Calculated properties

| Compound | Symmetry | Method | Computed band gap Eg [eV] |
|---|---|---|---|
| BaCrCl₄ | C2/m | hybrid DFT (HSE06) | 4.34 |
| NiCrTe₄ | C2/m | hybrid DFT (HSE06) | 0.00 |
| Ba₄AuAsI₂ | P2/m | hybrid DFT (HSE06) | 0.00 |
| AcOBr | P4/nmm | hybrid DFT (HSE06) | 5.46 |
| ScWO₄ | Cmmm | hybrid DFT (HSE06) | 1.59 |
| Ag₂O(SeO₄) | Pnnm | hybrid DFT (HSE06) | 1.29 |
| BaBr2·H2O | Pnma | hybrid DFT (HSE06) | 5.66 |
| lisitsynite (KSi₂BO₆) | - | hybrid DFT (HSE06) | 7.34 |
| Ba4CaHf3O12 | Im-3m | hybrid DFT (HSE06) | 0.00 |
| Hg₂(HF₂)F₃ | Cmcm | hybrid DFT (HSE06) | 2.84 |
| Cm₂Se₂S | Cmcm | hybrid DFT (HSE06) | 0.97 |
| Zr₄RhPd | Cmmm | DFT (r2SCAN) | 0.00 |
| Ag₃PS₃ | P2₁/c | hybrid DFT (HSE06) | 2.26 |
| Ba₂GeSe₂S₂ | P2₁/m | hybrid DFT (HSE06) | 2.64 |
| NbRh3In2 | P4/mmm | DFT (r2SCAN) | 0.00 |
| UPuO5 | C2/c | r2SCAN+U | 1.67 |